Computed values

r2SCAN run on ZrNbNi6 (P4/mmm), N interstitial defect (N_i) (remark: with one Ni atom pushed out of its site) finished: binding energy E_b of one inserted N atom = 1.04 eV, change in cell volume induced by one extra nitrogen atom = 10.9 Å^3
DD-r2SCANH with spin-orbit coupling run on K2NaInP2 (Ibam) finished: calculated band-gap energy = 2.34 eV
r2SCAN run on (102)-oriented ordered Cd0.5Zn0.5Te surface (I-42d) finished: surface formation energy = 0.29 J m-2
r2SCAN+rVV10 run on CaLa2SnN (P4/mmm), neutral N vacancy finished: vacancy-induced Δμ_tot = 0.00 μ_B